PBE0@PBE run on orthorhombic NaAs (sodium arsenide) [#19] (remark: doubtful: the cell may not be fully relaxed) finished: theoretical lowest direct band-gap energy E_dir = 1.796 eV
LAK run on FeNi2 [Fd-3m] (remark: doubtful: it includes the strain energy of another functional's geometry) finished: heat of formation = 0.06 eV per atom
DFT-PBEsol run on CuAlTe2 [R-3m] finished: a-axis length = 3.955 angstrom, cell length c = 19.25 angstrom, density ρ = 6.605 g/cm3, average nearest-neighbor distance = 2.776 angstrom [measured: CuAlTe2 (chalcopyrite, I-42d): density 5.5 g/cm³]
DFT-PBEsol run on monoclinic C2SiW [#8], uniaxial strain ∥ [100]: +1% (remark: doubtful: the average over energy may be far from the value at the Fermi level itself, and can even change the other way) finished: N(E) within ~0.4 eV of EF = 0.341 states/eV per atom
DFT-PBE run on tetragonal ordered Sn0.25Si0.25Ge0.5 [#122] finished: hole effective mass (harmonic mean over directions) = 0.071 m0
RPBE run on trigonal intermetallic Pd9In2Sn [#164], fixed Ag9In2Sn cell finished: theoretical band gap Eg = 0.00 eV
DFT-PBE run on L10 AlMn finished: N(E) within ~0.2 eV of EF = 0.540 states/eV per atom, mean carrier speed at the Fermi energy = 4.630 10⁵ m/s, spin polarization around the Fermi energy = -39.57 %, maximum local spin moment = 2.369 Bohr magnetons [measured: AlMn (τ, P4/mmm): ordered moment 1.94 μB (for Mn)]
DFT-PBEsol run on KVO2S [P4mm] finished: heat of formation = -1.76 eV per atom
DFT-PBE run on orthorhombic Hf2CoNi3Si4 (hafnium cobalt nickel silicide) [#21] finished: heat of formation = -0.75 eV per atom
rigid-ion Morse (force field) run on ZrTi3O8 [P2/m], +1.5% biaxial strain in the (100) plane finished: strain energy Es = 5.611 meV per atom, average of the two in-plane principal stresses (tension taken as positive) = 5.361 GPa
DFT-PBEsol run on hexagonal ordered Mg0.2Cd0.8O [#186], +3.6% [11-20]/[0001] shear strain finished: average nearest-neighbor distance = 2.123 angstrom, shortest O–neighbor distance in the first coordination shell = 1.957 angstrom, longest O bond length in the first coordination shell = 2.207 angstrom
r²SCANh run on trigonal Hf2S3Se3Zr [#156] finished: theoretical lowest direct band-gap energy E_dir = 1.891 eV
DFT-PBEsol run on B1 CSn (remark: without LO-TO splitting) finished: maximum zone-center phonon frequency (no LO-TO splitting) = 261 cm⁻¹
vdW-DF-C09 run on monoclinic ScCu2AlO4 (scandium copper aluminum oxide) [#10] finished: heat of formation = -2.35 eV per atom
PBE+U run on tetragonal Ca2Ge2MnO8 [#100] finished: a-axis length = 8.498 angstrom, cell length c = 5.128 angstrom
RPBE+D3 run on tetragonal Li3PS4 [#121], uniaxial strain ∥ [110]: -1% (remark: doubtful) finished: hole effective mass (harmonic mean over directions) = 1.349 m0